{"formula": "AlFe3Si2(110) surface", "sg": "P4/mmm", "case": "7.8 Å slab", "xc": "MACE-MPA-0 (machine-learned potential)", "specific surface energy [J m-2]": 1.8}
{"formula": "YNpSb2", "sg": "P4/mmm", "xc": "PET-OMat-S (machine-learned potential)", "elastic stiffness coefficient c44 [GPa]": 15.80, "VRH Poisson's ratio": 0.280}
{"formula": "Rh5Ti4Sc", "sg": "P4/mmm", "xc": "PET-MAD-S 1.6 (machine-learned potential)", "bulk modulus K [GPa]": 155}
{"formula": "AlSe", "sg": "P6_3mc", "case": "bromine-for-selenium substitution (site 4 of 4), 1 of 24 replaced", "xc": "PBEsol+D3(BJ)", "calculated max. energy gap near EF [eV]": 0.860, "calculated energy gap between occupied and unoccupied states [eV]": 0.000}
{"formula": "Ga6P4SbAs", "sg": "C222", "case": "neutral arsenic-on-phosphorus antisite (site 2 of 2), supercell of 48 atoms", "xc": "hybrid DFT (HSE06)", "mean outward displacement of first-shell atoms from the defect site [Å]": 0.066, "largest host-atom relaxation distance [Å]": 0.072}
{"formula": "Ga2InP2Sb(010) surface", "sg": "Cm", "case": "4.1 Å slab", "xc": "DFT (r2SCAN)", "electron affinity (EA) [eV]": 3.5}
{"formula": "Ag8Sc(110) surface", "sg": "I4/mmm", "case": "6.1 Å slab", "xc": "r2SCAN+SOC", "calculated band gap [eV]": 0.0}
{"formula": "Ti5Ge(100) surface", "sg": "Cmmm", "case": "7.8 Å slab", "xc": "DFT (r2SCAN)", "work function Φ [eV]": 3.9}
{"formula": "B20 AlPt", "case": "ruthenium-for-aluminum substitution, 1 of 16 replaced", "xc": "r2SCAN+D3(BJ)-ATM", "substitutional energy [eV]": 3.7}
{"formula": "Sn2Ir2Ce", "sg": "Cmme", "case": "lanthanum-for-cerium substitution, 1 of 6 replaced", "xc": "SevenNet-0 (machine-learned potential)", "substitutional energy [eV]": -0.3}
{"formula": "L21 AlCu2Ti", "case": "mercury-for-aluminum substitution, 1 of 8 replaced", "xc": "vdW-DF2", "remark": "doubtful: it includes the strain energy of another functional's geometry", "substitutional energy [eV]": 1.3}
{"formula": "AlMn2B2 MAB phase", "case": "germanium-for-aluminum substitution, 1 of 5 replaced", "xc": "DFT-PBEsol", "mean density of states in a window of roughly ±0.4 eV centred on EF [states/eV per atom]": 0.620, "electron spin polarization in an energy window around EF [%]": 11.94, "net spin magnetic moment per cell [μ_B]": 3.13, "largest local spin magnetic moment μ_spin [μ_B]": 0.346}